First-principles data

a C dangling bond (backed by three Si) with added NH2 near the interface of SiO2 on the polar faces of 4H-SiC, 0.9 Å into the 4H-SiC from interface 2, the C face, (000-1), of 4H-SiC against SiO2
functional: r2SCAN
remark: one site in one model; this method missed its lab check
N-H bond length (charge state 0): 1.011 Å
harmonic N-H stretch wavenumber (charge state 0): 3520 cm-1
anharmonic N-H stretch wavenumber (charge state 0): 3355 cm-1
harmonic N-D stretch wavenumber (charge state 0): 2572 cm-1
anharmonic N-D stretch wavenumber (charge state 0): 2484 cm-1

gaseous pyrazole⁺, doublet, cation of: pyrazole
functional: ωB97X-D3(BJ)
N-H bond length: 1.014 Å

N dangling bond (backed by two Si) with added H near the interface of SiO2 on Si3N4, distance from interface 2 into the amorphous Si$_{3}$N$_{4}$: 6.6 Å
functional: r2SCAN
remark: one site in one model; this method missed its lab check
N-H bond length (charge state 0): 1.014 Å
harmonic N-H stretch wavenumber (charge state 0): 3464 cm-1
anharmonic N-H stretch wavenumber (charge state 0): 3290 cm-1
harmonic N-D stretch wavenumber (charge state 0): 2531 cm-1
anharmonic N-D stretch wavenumber (charge state 0): 2438 cm-1

gaseous 4-ClC6H4NH2, name: 4-chloroaniline
functional: ωB97X-D3(BJ)
N-H bond length: 1.008 Å
N-C bond length: 1.397 Å
shortest C-C bond length: 1.393 Å
longest C-C bond length: 1.404 Å
C-H bond length: 1.094 Å
C-Cl bond length: 1.736 Å

O vacancy with added NH near the interface of Si4O5N2 on Si(001), distance from interface 1 into the amorphous Si$_{4}$O$_{5}$N$_{2}$: 0.3 Å
functional: r2SCAN
remark: one site in one model; this method missed its lab check
N-H bond length (charge state 0): 1.023 Å
harmonic N-H stretch wavenumber (charge state 0): 3320 cm-1
anharmonic N-H stretch wavenumber (charge state 0): 3104 cm-1
harmonic N-D stretch wavenumber (charge state 0): 2426 cm-1
anharmonic N-D stretch wavenumber (charge state 0): 2312 cm-1

N substituting for O, with extra H, close to the interface of amorphous Al$_{2}$O$_{3}$ with bixbyite-type In$_{2}$O$_{3}$(001), distance to interface 1: 0.1 Å, bixbyite In$_{2}$O$_{3}$ side
functional: r2SCAN
remark: one site in one model; this method missed its lab check
N-H bond length (charge state 0): 1.018 Å
harmonic N-H stretch wavenumber (charge state 0): 3467 cm-1
anharmonic N-H stretch wavenumber (charge state 0): 3313 cm-1
harmonic N-D stretch wavenumber (charge state 0): 2533 cm-1
anharmonic N-D stretch wavenumber (charge state 0): 2451 cm-1